Computed values

TlI (Cmcm) by rev-vdW-DF2 -> formation energy -0.86 eV/atom; vs lab value: formation enthalpy = -0.6416 eV/atom (298 K)
WHf3O8 (C2/m) by r²SCAN -> formation energy -3.29 eV/atom
TiPO4 (titanium(III) phosphate) (Cmcm) by GGA-PBEsol -> formation energy -2.62 eV/atom
Ti3MoSi8 (C222) by LDA -> formation energy -0.66 eV/atom
ordered Hf0.75Zr0.25O2 (I-42m) by SevenNet-l3i5 (machine-learned potential) -> formation energy -3.45 eV/atom
Ta3WVC5 (R3m) by GGA-PBE -> formation energy -0.43 eV/atom
In2GaAl3N6 (P31m) by RPBE (remark: doubtful: it includes the strain energy of another functional's geometry) -> formation energy -0.66 eV/atom
PbAl2SnO6 (R32) by r²SCAN -> formation energy -2.23 eV/atom
KInSn2O6 (P4/mmm) by PBE+D3(BJ) -> formation energy -1.28 eV/atom
K2P4S7 (C2/c) by GGA-PBEsol -> formation energy -0.46 eV/atom
TlAlPAs (P3m1) by PBE+D3(BJ) -> formation energy -0.06 eV/atom
BiVC2 (P3m1) by LDA (remark: doubtful: it includes the strain energy of another functional's geometry) -> formation energy 0.88 eV/atom
BaPbH6 (R-3m) by SCAN (remark: doubtful: it includes the strain energy of another functional's geometry) -> formation energy 0.14 eV/atom
CsKF2 (P4/mmm) by LDA -> formation energy -2.84 eV/atom
ordered In0.5Sc0.5N (P3m1), P3m1 ordering, 12% unlike pairs by GGA-PBEsol (remark: doubtful: it includes the strain energy of another functional's geometry) -> formation energy -0.92 eV/atom
CdScS2Cl (P2/m) by r²SCAN -> formation energy -1.35 eV/atom
Pt6GaSb (P4/mmm) by LDA (remark: doubtful: it includes the strain energy of another functional's geometry) -> formation energy -0.28 eV/atom
Al4TeSe2S (P3m1) by PBE+D3(BJ) -> formation energy -0.59 eV/atom
MgZn3GeO6 (R3m) by GGA-PBE -> formation energy -1.55 eV/atom
TiNbO4 (Cmmm) by LDA -> formation energy -3.37 eV/atom
V3MoO6 (R3) by r²SCAN (remark: doubtful) -> formation energy -2.46 eV/atom
BaSrTi2O6 (BST50) (Amm2) by GGA-PBEsol -> formation energy -3.25 eV/atom
PrSc3B4O12 (R32) by MACE-MPA-0+D3(BJ) (machine-learned potential) -> formation energy -3.24 eV/atom
Eu2YMn (Pnma) by PBE+U -> formation energy 0.29 eV/atom